Calculated properties

Crystal & Space group & Case & Functional & Result \\
\hline
GaAl7O12 & R-3 & neutral O vacancy, site 18f at 0.01 0.83 0.08, O-rich & r²SCAN & ΔEf without atomic relaxation 6.85 eV; net moment change 0.0 μB \\
Zn2MoO4(TeO3) & P21 & N on O's site, site 2a at 0.5 0.11 0.73 & HSE06 & E(3+/2+) - E_VBM 1.18 eV; E_CBM - E(3+/2+) 3.62 eV; acceptor ionization energy (0/−) 1.66 eV; E_CBM - E(0/−) 3.14 eV \\